Calculated properties

r²SCAN-D4/SMD//B3LYP-D4 run on the aqueous cleavage of the Si-O bond of SiF3-OSiH3 (a cluster model of SiO2) by H3PO4, 2 further explicit waters, etchant at 1 mol/L, associative path (remark: this method missed its lab check) finished: free energy of the pre-reaction complex with respect to the isolated reactants at 25 °C = 22.4 kJ/mol, free energy of intermediate 1 (adduct) at 25 °C with respect to the separated reactants = 7.6 kJ/mol, Gibbs energy of the Si–O bond-forming transition state (TS2) at 25 °C measured from the reactants at infinite separation = 41.5 kJ/mol, Gibbs free energy change from the separated reactants to the second intermediate, an adduct, at 25 °C = 20.0 kJ/mol, free energy of adduct intermediate IM3 with respect to the isolated reactants at 25 °C = 22.3 kJ/mol, ΔG(TS4) vs. separated reactants (H transfer, 25 °C) = 36.1 kJ/mol
a mean-field microkinetic model on r²SCAN+rVV10//rev-vdW-DF2 (worse than guessing on published processes) run on thermal ALD of CoSi with dicarbonyl(cyclopentadienyl)cobalt(I), Si2Cl6 and H2 dosed in that order onto the (100) face of CoSi terminated by both cobalt and silicon, doses: 10 Pa for 2 s then 100 Pa for 10 s then 100 Pa for 10 s, with 5 s purges (remark: this model missed its lab check; growth from the precursor alone may be false; the model has no sink for the precursor's carbon, so any that stays limits growth; some by-products' volatility is assumed; the slab's lower magnetic state isn't used; no growth of CoSi; that may be false, as this functional puts deposition too far uphill; the amount may depend on the film's assumed reach) finished: net growth per cycle (GPC) of Si at 100 °C = 0.018 atoms/nm²